K2TeO4 (space group P21/c)
functional: r2SCAN
magnetic moment: 0.00 Bohr magnetons per atom

magnesium iron palladium oxide MgFe2PdO6 (space group R3)
functional: r2SCAN+U
magnetic moment: 0.00 Bohr magnetons per atom

yttrium rhodium silicide YRhSi (space group Pnma)
functional: r2SCAN
magnetic moment: 0.00 Bohr magnetons per atom

Ba2ZnMoO6 (space group Fm-3m)
functional: r2SCAN+rVV10
magnetic moment: 0.00 Bohr magnetons per atom